Computed values

With transition-state theory on r²SCAN+rVV10, we obtain for the reaction La-O + H2 → La-H + H-O of one molecule with one La-O bond in LaAlO₃ (amorphous) (for one 2.79 Å bond chosen for a low-energy transition state, attacked La bonded to 6 O, leaving O bonded to 4 La at 87°, 127° and 130° to that bond) (remark: not checked against measurements; a learned potential made the glass; the attacked bond doesn't fully break; no tunnelling or back reaction) a common logarithm of the preexponential factor A in s⁻¹ (T = 25 °C, zero-point contribution included) of 11.8, a common logarithm of the preexponential factor A in s⁻¹ (T = 400 °C, zero-point contribution included) of 11.7 and a common logarithm of the preexponential factor A in s⁻¹ (T = 900 °C, zero-point contribution included) of 11.6.
With DFT-PBEsol, we obtain for layered hexagonal GaN doped with 33.3 cat% Lu, held flat (epitaxial constraint: wurtzite-phase (0001), biaxial strain +2%, single quasirandom configuration, Ga₃₂Lu₁₆N₄₈) (remark: not checked against measurements) a lattice constant a of 3.426 angstrom and a c of 4.828 angstrom.
With r²SCAN+rVV10, we obtain for wurtzite GaN with 8.33% Ca and 8.33% Si on the cation sublattice ((0001) film, -2% biaxial strain, Ga₄₀Ca₄Si₄N₄₈ SQS cell, homogeneous polarization switching via the h-BN-like structure) a mean distance moved by the anions relative to the cations of 1.356 angstrom and an effective charge per anion over the polarisation reversal path of -2.91 e.
Calculations on a Cl atom (in Cl3Ti; bonded to Ti; one of 3 alike) of the adsorbed product of the step S-H* + TiCl4 → S-TiCl3* + HCl on zinc-blende ZnS(110) with 1 H₂S per top Zn (⅓ dissociated into SH and H) (surface coverage 0.82 nm⁻²) with r²SCAN on r²SCAN+rVV10 geometries (remark: the surface is metastable, as it has a lower form; the product may have lower forms) yield a Cl Bader charge (ground state) of -0.55 e, a final-state partial charge on Cl from Bader analysis, including the charge of the core hole of 0.08 e, a ΔN_Bader of the adsorbate (core-hole state minus ground state, overestimates charge transfer) of 0.26 and a spread of the Cl 2p3/2 initial-state shifts across like atoms (highest minus lowest) of 0.16 eV.